Q: What does transition-state theory with Eckart tunneling on PBE0-D3(BJ)//ωB97X-D3(BJ) give for the gas-phase conversion of Ni(CH2CHCH2)2 to Ni(CH2CHCH2)(PH2) via protonolysis by PH3 with release of CH3CHCH2 (remark: the same calculation in ωB97M-V missed its lab check on rates)?
A: The log10 k at 100 °C (high-pressure limit, k in cm³ molecule⁻¹ s⁻¹) is -24.5, the log10 k at 200 °C (high-pressure limit, k in cm³ molecule⁻¹ s⁻¹) is -22.1, the log10 k at 300 °C (high-pressure limit, k in cm³ molecule⁻¹ s⁻¹) is -20.5 and the log10 k at 400 °C (high-pressure limit, k in cm³ molecule⁻¹ s⁻¹) is -19.4.